Calculated properties

With N12, we obtain for Sr2Ga3Al (space group Cm, No. 8) a mean atomic volume of 23 A^3/atom.
With rVV10, we obtain for ZrTa3SiGe3Te4 (space group Cm, No. 8) a mean atomic volume of 23 A^3/atom.
With r2SCAN, we obtain for InAlB2As4 (space group Pmm2, No. 25) a mean atomic volume of 19 A^3/atom.
Calculations on Ta4NbBi (space group Amm2) with HSE06 yield a mean atomic volume of 19 A^3/atom.